DFT results

1. ZrPd2In in P4/mmm: PBEsol second-order elastic constant C13 100.6 GPa, second-order elastic constant C33 167.3 GPa, second-order elastic constant C44 32.20 GPa, ν_H 0.379, longitudinal acoustic velocity (polycrystalline average) 4.214 km s⁻¹, transverse elastic wave velocity in the polycrystal 1.860 km s⁻¹
2. Cd3Se4Zn in R3m: LDA second-order elastic constant C13 50.82 GPa, second-order elastic constant C33 103.8 GPa, second-order elastic constant C44 12.12 GPa, ν_H 0.393, longitudinal acoustic velocity (polycrystalline average) 3.852 km s⁻¹, transverse elastic wave velocity in the polycrystal 1.617 km s⁻¹
3. PdTa in P4/mmm: PBEsol second-order elastic constant C13 163.2 GPa, second-order elastic constant C33 370.2 GPa, second-order elastic constant C44 129.2 GPa, ν_H 0.333, longitudinal acoustic velocity (polycrystalline average) 4.773 km s⁻¹, transverse elastic wave velocity in the polycrystal 2.386 km s⁻¹
4. AuCrPPt4 in P4/mmm: PBEsol second-order elastic constant C13 171.5 GPa, second-order elastic constant C33 319.6 GPa, second-order elastic constant C44 49.67 GPa, largest on-site spin moment 3.341 μ_B, ν_H 0.376, longitudinal acoustic velocity (polycrystalline average) 4.289 km s⁻¹
5. At2Ba in P-3m1: r2SCAN+D3(BJ) second-order elastic constant C13 7.05 GPa, second-order elastic constant C33 12.27 GPa, second-order elastic constant C44 4.50 GPa, ν_H 0.305
6. RbRhSe2 in R-3m: r²SCAN second-order elastic constant C13 35.56 GPa, second-order elastic constant C33 78.08 GPa, second-order elastic constant C44 30.85 GPa, ν_H 0.271, longitudinal acoustic velocity (polycrystalline average) 4.112 km s⁻¹, transverse elastic wave velocity in the polycrystal 2.305 km s⁻¹
7. Ag2CoCu2 in I4/mmm: r²SCAN second-order elastic constant C13 119.6 GPa, second-order elastic constant C33 144.1 GPa, second-order elastic constant C44 63.12 GPa, largest on-site spin moment 1.849 μ_B, orbital moment of the most magnetic element 0.084 μ_B, ν_H 0.358
8. K2MgP2Rb2 in R-3m: r²SCAN second-order elastic constant C13 6.18 GPa, second-order elastic constant C33 36.79 GPa, second-order elastic constant C44 4.82 GPa, ν_H 0.301, longitudinal acoustic velocity (polycrystalline average) 3.497 km s⁻¹, transverse elastic wave velocity in the polycrystal 1.867 km s⁻¹
9. AlBe2CuTe4 in I-42m: r²SCAN second-order elastic constant C13 43.19 GPa, second-order elastic constant C33 91.42 GPa, second-order elastic constant C44 43.29 GPa, ν_H 0.258, longitudinal acoustic velocity (polycrystalline average) 4.472 km s⁻¹, transverse elastic wave velocity in the polycrystal 2.555 km s⁻¹
10. Na5CuO2Te in P4/mmm: PBEsol second-order elastic constant C13 23.80 GPa, second-order elastic constant C33 68.39 GPa, second-order elastic constant C44 10.69 GPa, ν_H 0.302, longitudinal acoustic velocity (polycrystalline average) 4.290 km s⁻¹, transverse elastic wave velocity in the polycrystal 2.285 km s⁻¹
11. CCr2GeLaSi in P4mm: HSE06 second-order elastic constant C13 52.63 GPa, second-order elastic constant C33 223.0 GPa, second-order elastic constant C44 82.42 GPa, largest on-site spin moment 2.255 μ_B, ν_H 0.203, longitudinal acoustic velocity (polycrystalline average) 6.232 km s⁻¹
12. CrGeMn2S6 in R3: PBEsol second-order elastic constant C13 77.79 GPa, second-order elastic constant C33 156.4 GPa, second-order elastic constant C44 76.81 GPa, largest on-site spin moment 2.403 μ_B, ν_H 0.259, longitudinal acoustic velocity (polycrystalline average) 6.518 km s⁻¹
13. Co3Ni5 in I-4m2: PBEsol second-order elastic constant C13 190.2 GPa, second-order elastic constant C33 330.4 GPa, second-order elastic constant C44 164.6 GPa, largest on-site spin moment 1.712 μ_B, ν_H 0.286, longitudinal acoustic velocity (polycrystalline average) 6.442 km s⁻¹
14. As2CdCs4 in R-3m: PBEsol second-order elastic constant C13 6.16 GPa, second-order elastic constant C33 29.13 GPa, second-order elastic constant C44 3.73 GPa, ν_H 0.308, longitudinal acoustic velocity (polycrystalline average) 2.220 km s⁻¹, transverse elastic wave velocity in the polycrystal 1.170 km s⁻¹
15. 1T-PdSe2: vdW-DF2 second-order elastic constant C13 31.74 GPa, second-order elastic constant C33 48.30 GPa, second-order elastic constant C44 9.92 GPa, ν_H 0.341, longitudinal acoustic velocity (polycrystalline average) 3.330 km s⁻¹, transverse elastic wave velocity in the polycrystal 1.637 km s⁻¹
16. Al4As4SZn in R3m: PBEsol second-order elastic constant C13 38.45 GPa, second-order elastic constant C33 139.4 GPa, second-order elastic constant C44 33.64 GPa, ν_H 0.274, longitudinal acoustic velocity (polycrystalline average) 5.694 km s⁻¹, transverse elastic wave velocity in the polycrystal 3.179 km s⁻¹
17. Rb2SrF2I2 in I4/mmm: r²SCAN second-order elastic constant C13 4.48 GPa, second-order elastic constant C33 27.52 GPa, second-order elastic constant C44 7.36 GPa, ν_H 0.234, longitudinal acoustic velocity (polycrystalline average) 2.996 km s⁻¹, transverse elastic wave velocity in the polycrystal 1.764 km s⁻¹
18. GeSi in I-4: PBEsol second-order elastic constant C13 53.83 GPa, second-order elastic constant C33 137.6 GPa, second-order elastic constant C44 67.75 GPa, ν_H 0.222, empirically estimated Vickers hardness 8.434 GPa, longitudinal acoustic velocity (polycrystalline average) 6.329 km s⁻¹
19. Bi2CuAgO4 in P-6m2: r²SCAN second-order elastic constant C13 92.15 GPa, second-order elastic constant C33 204.4 GPa, second-order elastic constant C44 7.39 GPa, ν_H 0.414
20. Pb in I4/mmm: r²SCAN second-order elastic constant C13 39.77 GPa, second-order elastic constant C33 66.74 GPa, second-order elastic constant C44 11.15 GPa, ν_H 0.421; vs measured: Pb (fcc, Fm-3m): Poisson's ratio = 0.44
21. HITeZr in R3m: rVV10 second-order elastic constant C13 11.72 GPa, second-order elastic constant C33 45.47 GPa, second-order elastic constant C44 9.96 GPa, ν_H 0.259
22. SbSeU in P4/nmm: PBEsol second-order elastic constant C13 28.78 GPa, second-order elastic constant C33 150.6 GPa, second-order elastic constant C44 46.51 GPa, largest on-site spin moment 2.237 μ_B, ν_H 0.291; vs measured: ordered moment = 1.5 μB (ZrSiS type, for U)
23. Co3Mn4Ni in P4/mmm: LDA second-order elastic constant C13 174.3 GPa, second-order elastic constant C33 309.4 GPa, second-order elastic constant C44 137.7 GPa, largest on-site spin moment 2.940 μ_B, MAE per atom (> 0 for easy axis) -0.001 meV per atom, magnetocrystalline anisotropy energy density (positive for an easy axis) -0.012 MJ/m³
24. Mn5Au in P-62m: PBEsol second-order elastic constant C13 158.0 GPa, second-order elastic constant C44 134.2 GPa, largest on-site spin moment 0.250 μ_B, ν_H 0.297, longitudinal acoustic velocity (polycrystalline average) 6.085 km s⁻¹, transverse elastic wave velocity in the polycrystal 3.272 km s⁻¹
25. BiSSc2 in R-3m: r²SCAN second-order elastic constant C13 60.76 GPa, second-order elastic constant C33 138.0 GPa, second-order elastic constant C44 63.02 GPa, ν_H 0.252, longitudinal acoustic velocity (polycrystalline average) 4.790 km s⁻¹, transverse elastic wave velocity in the polycrystal 2.760 km s⁻¹
26. Ag2AuAl in P4/mmm: PBEsol second-order elastic constant C13 118.3 GPa, second-order elastic constant C33 139.0 GPa, second-order elastic constant C44 45.86 GPa, ν_H 0.386, longitudinal acoustic velocity (polycrystalline average) 3.897 km s⁻¹, transverse elastic wave velocity in the polycrystal 1.679 km s⁻¹
27. BiTaO4 in I41/amd: PBEsol second-order elastic constant C13 87.16 GPa, second-order elastic constant C33 238.2 GPa, second-order elastic constant C44 25.54 GPa, ν_H 0.374, longitudinal acoustic velocity (polycrystalline average) 4.599 km s⁻¹, transverse elastic wave velocity in the polycrystal 2.064 km s⁻¹
28. AsISr2 in R-3m: HSE06 second-order elastic constant C13 15.59 GPa, second-order elastic constant C33 41.93 GPa, second-order elastic constant C44 15.23 GPa, ν_H 0.243, longitudinal acoustic velocity (polycrystalline average) 3.429 km s⁻¹, transverse elastic wave velocity in the polycrystal 1.998 km s⁻¹
29. B4P3As in P3m1: GFN1-xTB (tight binding) second-order elastic constant C13 41.73 GPa, second-order elastic constant C33 413.9 GPa, second-order elastic constant C44 112.6 GPa, ν_H 0.170, empirically estimated Vickers hardness 20.57 GPa, longitudinal acoustic velocity (polycrystalline average) 9.784 km s⁻¹
30. Al4AsGa2P5 in P3m1: GAM second-order elastic constant C13 34.61 GPa, second-order elastic constant C33 166.9 GPa, second-order elastic constant C44 46.45 GPa, ν_H 0.228, empirically estimated Vickers hardness 7.907 GPa, longitudinal acoustic velocity (polycrystalline average) 6.899 km s⁻¹
31. CTi2 in P-3m1: r²SCAN second-order elastic constant C13 44.42 GPa, second-order elastic constant C33 275.1 GPa, second-order elastic constant C44 19.43 GPa, ν_H 0.323
32. LaSb2O4Cl in P4/mmm: PBEsol second-order elastic constant C13 35.06 GPa, second-order elastic constant C33 100.8 GPa, second-order elastic constant C44 13.68 GPa, ν_H 0.314